{"formula": "Ti_1 on Au(100)", "xc": "transition-state theory on r²SCAN+rVV10", "remark": "this method missed its lab check on barriers; the adatom is metastable, as it's lower once it enters or rearranges the surface; functionals disagree on its spin; the prefactor is assumed, and may be tenfold off; only a scale, as the barrier is under 3 kT", "exchange frequency per pathway with a surface atom at 400 °C [s⁻¹]": 4e+11}
{"formula": "a single Pb adatom on Pt(100)", "xc": "transition-state theory on r²SCAN+rVV10", "remark": "this method missed its lab check on barriers; the prefactor is assumed, and may be tenfold off", "exchange frequency per pathway with a surface atom at 25 °C [s⁻¹]": 8.8e-05, "exchange frequency per pathway with a surface atom at 100 °C [s⁻¹]": 0.16, "exchange frequency per pathway with a surface atom at 250 °C [s⁻¹]": 840, "exchange frequency per pathway with a surface atom at 400 °C [s⁻¹]": 97000}
{"formula": "a single Co adatom on Ta(110) with Au in a quarter of its top layer", "xc": "transition-state theory on PBEsol with r²SCAN+rVV10's prefactor", "remark": "not checked against measurements; the added element's arrangement is assumed; the prefactor is assumed, and may be tenfold off", "exchange frequency per pathway with a surface atom at 25 °C [s⁻¹]": 0.038, "exchange frequency per pathway with a surface atom at 100 °C [s⁻¹]": 25, "exchange frequency per pathway with a surface atom at 250 °C [s⁻¹]": 40000, "exchange frequency per pathway with a surface atom at 400 °C [s⁻¹]": 2.4e+06}
{"formula": "a single Co adatom on Cu(111) with Cr in a quarter of its top layer", "xc": "transition-state theory on r²SCAN+rVV10 with PBEsol's prefactor", "remark": "not checked against measurements; functionals disagree on its spin; the added element's arrangement is assumed; the prefactor is assumed, and may be tenfold off", "exchange frequency per pathway with a surface atom at 25 °C [s⁻¹]": 0.014, "exchange frequency per pathway with a surface atom at 100 °C [s⁻¹]": 9.1, "exchange frequency per pathway with a surface atom at 250 °C [s⁻¹]": 14000, "exchange frequency per pathway with a surface atom at 400 °C [s⁻¹]": 830000}
{"formula": "Al_1 on Ag(110)", "xc": "transition-state theory on r²SCAN+rVV10", "remark": "this method missed its lab check on barriers; the prefactor is assumed, and may be tenfold off; only a scale, as the barrier is under 3 kT", "exchange frequency per pathway with a surface atom at 400 °C [s⁻¹]": 1.6e+11}
{"formula": "Ag_1 on Ir(110)", "xc": "transition-state theory on RPBE with PBEsol's prefactor", "remark": "the same calculation in r2SCAN+rVV10 missed its lab check on barriers; the prefactor is assumed, and may be tenfold off", "exchange frequency per pathway with a surface atom at 25 °C [s⁻¹]": 3.5e-10, "exchange frequency per pathway with a surface atom at 100 °C [s⁻¹]": 8.3e-06, "exchange frequency per pathway with a surface atom at 250 °C [s⁻¹]": 0.81, "exchange frequency per pathway with a surface atom at 400 °C [s⁻¹]": 470}